Simulation summary

* wurtzite AlN in P63mc, Zn on Al's site next to Zr on Al's site, in its lowest form at each charge: DD-r2SCAN (remark: not checked against measurements) transition level above valence band (+1/0) 0.89 eV, pressure coefficient of the transition level's height above the valence band (+1/0) -3 meV/GPa, pressure coefficient of the transition level's depth below the conduction band (+1/0) 47 meV/GPa
* the aqueous cleavage of the Mo-O bond of MoO2(OH)-OMoO2OH (a cluster model of MoO3) by HF2⁻, 1 further explicit water, etchant at 1 mol/L, a path on which the metal first binds the new group: ωB97M-V/C-PCM//B3LYP-D4 (remark: this method missed its lab check; includes the metal's uptake of water; the metal may hold too few waters; with so few waters the separated reactants lie too high, so the etchant seems too reactive; forms with a further bridge, which can be much lower, were left out) Gibbs energy of the reactant complex relative to the separated reactants (25 °C) -21.8 kJ/mol, Gibbs energy of the first transition state relative to the separated reactants (Mo-F forms and H transfer, 25 °C) -11.0 kJ/mol, Gibbs energy of the first intermediate relative to the separated reactants (with the bond whole and a new group other than water on the metal, 25 °C) -63.7 kJ/mol, Gibbs energy of the second transition state relative to the separated reactants (Mo-F forms and H transfer, 25 °C) -54.7 kJ/mol, Gibbs energy of the second intermediate relative to the separated reactants (with the bond whole and a new group other than water on the metal, 25 °C) -72.5 kJ/mol, Gibbs energy of the third transition state relative to the separated reactants (Mo-O breaks and H transfer, 25 °C) -40.8 kJ/mol
* hydroxylated monoclinic HfO2(-111), with 2.3 terminal OH and 2.3 bridging OH per nm², band of the antisymmetric C-F stretch of CF bonded to C and two F (the lower in wavenumber of 2 such; one mode per cell) at the reacting site after the step OH* + CF3COOH → O2CCF3* + H2O, 1.3 nm² cell: rev-vdW-DF2 (remark: not checked against measurements; the product may have lower forms) infrared intensity (per cell, field normal to the surface) 3.8 km/mol
* the reaction CH3NC(CH3)O* + O* → CH3C(O)NCH2* + OH* on Ni(111): optB88-vdW//rev-vdW-DF2 (remark: the same calculation in rev-vdW-DF2 missed its lab check; the program warned about an electronic state) activation barrier from the separately adsorbed reactants 1.43 eV
* Zn4SeS3 in P-43m, Sc on Zn's site, an ordered alloy: DFT (r2SCAN) distance from the Sc atom to its nearest neighbour, S (charge 0) 2.52 Å, displacement of the Sc atom from the lattice site (charge 0) 0.11 Å
* Ru in P63/mmc, Cl-O pair (Cl off-centre on a vacant Ru site and interstitial O), 96-site supercell, 2.18 Å apart, sharing no host neighbours, Cl beside 3 Ru, O beside 3 Ru: PBEsol on rescaled r2SCAN geometries (remark: not checked against measurements; may include binding to the vacancy beside Cl; the interaction reaches far, so further shells and periodic images may matter) binding energy (positive if they attract) 1.502 eV
* gas-phase reaction Ti(CH3O)3F + CH3OH → Ti(CH3O)4 + HF: ωB97M-V//ωB97X-D3(BJ) (remark: this method missed its lab check on transition metals' reaction enthalpies) reaction enthalpy at 298 K 48.2 kJ/mol, Gibbs energy of reaction at 100 °C and 1 bar 54.1 kJ/mol, Gibbs energy of reaction at 200 °C and 1 bar 56.4 kJ/mol, Gibbs energy of reaction at 300 °C and 1 bar 58.7 kJ/mol, Gibbs energy of reaction at 400 °C and 1 bar 61.0 kJ/mol
* O-modified TiN(100) (N → 2 O, 5.6 per nm²), initially bare, recoil ejection of O from the surface, O recoil perpendicular to and away from the surface, site 2.09 Å below the outermost atom, 4 O–Ti surface bonds, cell area 0.71 nm², 0 K: r2SCAN molecular dynamics (remark: not checked against measurements) outward kinetic energy left to the O once it has escaped (estimated after a recoil of 10.87 eV) 0.32 eV, outward kinetic energy left to the O once it has escaped (estimated after a recoil of 12.39 eV) 2.24 eV